LDA predicts that trigonal In4Se3S (P3m1) (remark: doubtful: the gap is so narrow that the bands may be inverted) has an electron effective mass m* of 0.06 m₀.
LDA predicts that cubic Cu2O (Pn-3m) has a length of lattice vector a of 4.170 Å, a theoretical density of 6.554 g/cm³ and an average nearest-neighbor distance of 1.806 Å. Experimentally, it has a = 4.27 Å (cuprite, 299 K) and a density of 6 g/cm³ (cubic).
LDA predicts that TlAlSb2 (P-4m2) (+1.5% shear strain between [100] and [001]) has an E_strain of 0.622 meV/atom and a τ_shear of 0.412 GPa.
GGA-PBE predicts that tetragonal YCd4SbO4 (P4/mmm) has a V/N of 18.5 Å^3/atom.